Calculated properties

At the r2SCAN meta-GGA level, the (100) face of ZrReSi (space group P4122, #91) shows a surface energy of 1.86 J/m².
According to r2SCAN meta-GGA, the (211) face of MgTi3N (space group Pm-3m, #221) has a surface energy of 2.26 J/m².
According to r2SCAN meta-GGA, the (210) face of MgIn2SnN4 (space group Pmn21, #31) has a surface energy of 1.59 J/m².
According to DFT (PBEsol), the (110) face of Er2Ir6B (space group Fm-3m, #225) has a surface energy of 2.70 J/m².
At the r2SCAN meta-GGA level, the (10-12) face of Ta8Ni7B6 (space group P-6, #174) (no spin) shows a surface energy of 2.41 J/m².
At the r2SCAN meta-GGA level, the (21-30) face of Y3Ni2IrAl3 (space group P-62m, #189) (no spin) shows a surface energy of 1.54 J/m².
At the r2SCAN meta-GGA level, the (10-12) face of Zn2Mn3Cr4GeSe3S5 (space group P31m, #157) shows a surface energy of 0.59 J/m².
According to r2SCAN meta-GGA, the (210) face of Mg3Zn2In5N5S5 (space group Pmc21, #26) has a surface energy of 0.90 J/m².
According to r2SCAN meta-GGA, the (001) face of Ta3CoB5 (space group Amm2, #38) has a surface energy of 2.76 J/m².
At the r2SCAN meta-GGA level, the (001) surface of Ca2HfZrO6 (space group P42/n) (remark: perhaps lowered by a distortion) shows a surface energy of 1.86 J/m².
According to r2SCAN meta-GGA, the (10-13) face of ZrTaB4 (space group P6/mmm, #191) has a surface energy of 2.66 J/m².
According to r2SCAN meta-GGA, the (111) face of Zr3P (space group Pnma, #62) has a surface energy of 2.00 J/m².